Computed values

ZnBi in Pbca, (001) surface, 8.3 Å film | PET-OMAD-S (machine-learned potential) | surface energy: 0.16 J/m²
hexagonal ScAu3 in No. 194, neutral missing Au atom, 24-atom cell | r²SCAN | density of states within about 0.4 eV of the Fermi level: 0.486 states/eV per atom
ScAlO3 in R3c | MACE-MPA-0 (machine-learned potential) | shear modulus (Hill average): 102.8 GPa | Young's modulus (Hill average): 259.0 GPa | elastic constant C11: 367.7 GPa | elastic constant C12: 159.9 GPa | elastic constant C13: 91.53 GPa | elastic constant C33: 249.0 GPa; vs experimental value: ScAlO3 (perovskite, Pnma): shear modulus 140 GPa (isotropic aggregate value)
trigonal InGa2Sb3 in No. 156, substitutional Te on the Sb site (next to 3 Ga and 1 In), 1 in 12 | PET-MAD-S 1.6 (machine-learned potential) | substitution energy: -0.05 eV
tantalum digermanide, film with its surfaces parallel to the (0001) planes, about 9 Å thick | LDA | work function: 4.61 eV
B1 yttrium(III) nitride (001), 9.7 Å film | LAK (remark: doubtful: it includes the strain energy of another functional's geometry) | surface energy: 1.05 J/m²
AlIn5Te3Se3, atomically thin sheet | LAK (remark: doubtful: it includes the strain energy of another functional's geometry) | formation energy: -0.58 eV per atom
orthorhombic Hf2TiCN2 (010) in No. 44, 6.8 Å film | PBE | work function: 2.77 eV